DFT results

compound; case; functional; remark; result
amorphous In-Ga oxide (In:Ga = 2:1); "O atom (bonded to 3 In and 1 Ga; 2.95 Å from the defect) at an O vacancy with one H 2.8 Å away (charge -1; as H on metal; the missing O was bonded to 2 In and 2 Ga; the metals nearest to the vacant site are In at 1.8 Å, Ga at 1.9 Å, In at 2.2 Å, Ga at 2.5 Å and Ga at 3.6 Å)"; LAK on r2SCAN geometries; "such values missed their lab check; a learned potential made the glass; metals trap two of the electrons, and in HSE06 such forms are almost never as stable as charge +1; includes a lasting rearrangement of the glass"; quadrupole coupling C_Q of ¹⁷O 1.51 MHz
amorphous indium gallium zinc oxide with an atomic ratio of In:Ga:Zn = 5:1:6; "O atom (bonded to 2 In and 1 Zn; 3.33 Å from the defect) at an O vacancy (charge +2; the missing O was bonded to 4 Zn; nearest metals Zn at 2.5 Å, Zn at 2.6 Å, Zn at 2.6 Å, Zn at 2.9 Å and Zn at 3.0 Å)"; r2SCAN meta-GGA; "such values missed their lab check; a learned potential made the glass"; "quadrupole coupling C_Q of ¹⁷O 4.85 MHz; field-gradient asymmetry η 0.87"
indium gallium oxide (amorphous, 1 In per 2 Ga); "O atom (bonded to 1 In and 2 Ga; 2.91 Å from the defect) at an O vacancy holding one H (charge +1; as H on metal; the missing O was bonded to 1 In and 2 Ga; nearest metals Ga at 1.8 Å, Ga at 1.9 Å, In at 2.1 Å, Ga at 3.0 Å and Ga at 3.3 Å)"; LAK on r2SCAN geometries; "such values missed their lab check; a learned potential made the glass"; quadrupole coupling C_Q of ¹⁷O 5.77 MHz
indium zinc oxide (amorphous, 1 In per 3 Zn); "O atom (bonded to 4 Zn; 3.46 Å from the defect) at interstitial H (charge -1; as H on metal; nearest metals Zn at 1.6 Å, In at 1.9 Å, Zn at 2.4 Å, Zn at 3.1 Å and Zn at 3.4 Å)"; r2SCAN meta-GGA; "such values missed their lab check; a learned potential made the glass; usually not the lowest form at this charge"; "quadrupole coupling C_Q of ¹⁷O 1.49 MHz; field-gradient asymmetry η 0.79"
amorphous indium gallium zinc oxide with an atomic ratio of In:Ga:Zn = 2:1:1; "O atom (bonded to 3 In and 1 Ga; 2.65 Å from the defect) at an O vacancy holding two H (charge +2; as one H on metal and a hydroxyl; the missing O was bonded to 1 In, 2 Ga and 1 Zn; nearest metals Ga at 1.7 Å, Zn at 2.0 Å, In at 2.2 Å, Ga at 2.9 Å and In at 3.8 Å)"; HSE06 on r2SCAN geometries; "such values missed their lab check; a learned potential made the glass"; quadrupole coupling C_Q of ¹⁷O 1.82 MHz
indium zinc oxide (amorphous, 5 In per 1 Zn); "O atom (bonded to 4 In; 2.73 Å from the defect) at an O vacancy with one H 2.8 Å away (charge -1; as H on metal; the missing O was bonded to 2 In and 1 Zn; the metals nearest to the vacant site are In at 1.8 Å, Zn at 1.9 Å, In at 2.5 Å, Zn at 2.7 Å and In at 3.6 Å)"; LAK on r2SCAN geometries; "such values missed their lab check; a learned potential made the glass; it may ionize in a larger cell; metals trap two of the electrons, and in HSE06 such forms are almost never as stable as charge +1"; quadrupole coupling C_Q of ¹⁷O 2.04 MHz
indium gallium oxide (amorphous, 1 In per 5 Ga); "O atom (bonded to 2 In and 2 Ga; 2.95 Å from the defect) at interstitial H (charge +1; as a hydroxyl; nearest metals Ga at 2.4 Å, Ga at 2.6 Å, Ga at 2.7 Å, In at 2.8 Å and In at 2.9 Å)"; HSE06 on r2SCAN geometries; "such values missed their lab check; a learned potential made the glass; the sign means little, as η is near 1"; quadrupole coupling C_Q of ¹⁷O 1.92 MHz
amorphous indium gallium zinc oxide with an atomic ratio of In:Ga:Zn = 3:2:1; "O atom (bonded to 1 In and 2 Ga; 3.54 Å from the defect) at interstitial H (charge -1; as a hydroxyl; nearest metals Ga at 2.3 Å, Zn at 2.6 Å, In at 2.7 Å, Ga at 2.7 Å and Ga at 3.0 Å)"; r2SCAN meta-GGA; "such values missed their lab check; a learned potential made the glass; it may ionize in a larger cell; metals trap two of the electrons, and in HSE06 such forms are almost never as stable as charge +1"; "quadrupole coupling C_Q of ¹⁷O 5.36 MHz; field-gradient asymmetry η 0.79"